Task: estimate the r²SCAN result for Ca2PtZn in Amm2.
Answer: mean Ca Bader volume 15.5 Å^3, mean Pt Bader volume 38.1 Å^3 and mean Zn Bader volume 28.4 Å^3

Task: estimate the HSE result for triclinic U₃K₂Te₄O₁₈ in #2.
Answer: computed direct band gap 3.72 eV, computed energy gap including spin-orbit interaction 3.39 eV and computed SOC-corrected minimum direct gap 3.52 eV

Q: What does r2SCAN+rVV10 give for monoclinic ordered Rb₂AuBr₀.₅Cl₀.₅ in #10?
A: The E(VB) − E(VB−1) is 0.12 eV.

Q: What does HSE give for monoclinic C₁₂H₁₃NO₃S in #4?
A: The computed direct band gap is 4.88 eV and the computed energy gap including spin-orbit interaction is 4.88 eV.